Calculated properties

Compound & Case & Functional & Remark & Harmonic wavenumber (intensity-weighted mean) [cm-1] & Harmonic wavenumber with D in place of H [cm-1] \\
\hline
α-cristobalite SiO₂(101) surface with 4.9 single silanol groups per nm² & band of the skeletal bend at CH bonded to two C and Ru (mixed with the antisymmetric Ru-C stretch of CH bonded to two C and Ru; the lower in wavenumber of 2 such; 2 modes per cell) at the reacting site before the step O-Ru(C5H5)* + H2O + H2O → O-Ru(OH)* + CpH + H2O (earlier: RuCp2 binds at O-H and loses Cp as CpH), 1.6 nm² cell & r²SCAN+rVV10 & such values missed their lab check in r2SCAN+rVV10 & 583 & 518 \\